Calculated properties

half-Heusler RuZrSb was studied in linear response in r2SCAN, where its e-ph coupling parameter λ from the r²SCAN meta-GGA equals 0.86.
Within linear response in r2SCAN, In3Ni2 in P-3m1 is found to have an e-ph coupling parameter λ from the r²SCAN meta-GGA of 0.16.
Within linear response in r2SCAN, AlNb12Ge2Sb in Fm-3 is found to have an e-ph coupling parameter λ from the r²SCAN meta-GGA of 1.79.
MnP-type rhodium monoarsenide was studied in linear response in r2SCAN, where its e-ph coupling parameter λ from the r²SCAN meta-GGA equals 0.45.